Computed values

α-AlF3(11-20), reaction Al* + 3 F* + 2 NH3(g) → Al vacancy + AlF3(NH3)2(g) at a top Al atom (originally bonded to 5 F), 1.39 nm² cell by rev-vdW-DF2//r2SCAN+rVV10 (remark: not checked against measurements) => energy change of the overall reaction per etched atom 0.97 eV